Simulation summary

1. mixed H/Cl-terminated Si(111) obtained by exchanging 5.2 H per nm² for Cl on the fully H-capped top Si atoms, one impact of a neutral 25 eV Ar atom, normal incidence at 0 K, aimed 0.1 Å off the highest Si, the path missing an H 1.5 Å above the top by 0.10 Å and a top-level Si by 0.10 Å, when the force on the projectile is largest: PBEsol on r²SCAN geometries (remark: not checked against measurements; one trajectory, not a mean) potential energy V (zero for the slab at rest with the projectile far away) 7.03 eV